Simulation summary

Crystal & Case & Method & Nearest-neighbour Ge–Mo distance, charge state 0 [Å] & Germanium displacement from the lattice site in the 0 charge state [Å] & Nearest-neighbour Ge–Mo distance, charge state -1 [Å] & Germanium displacement from the lattice site in the -1 charge state [Å] \\
\hline
2H-molybdenum(IV) selenide & germanium substitutional on selenium (Ge_{Se}) & HSE06 & 2.45 & 0.16 & 2.52 & 0.02 \\